DFT results

| Formula | Space group | Method | Energy of mixing from Ba3Sr3Mg2 and Ba3Ca3Mg2 in the Immm structure [meV/atom] |
|---|---|---|---|
| Ba3SrCa2Mg2 | Immm | PET-MAD-S 1.6 (machine-learned potential) | 2.285 |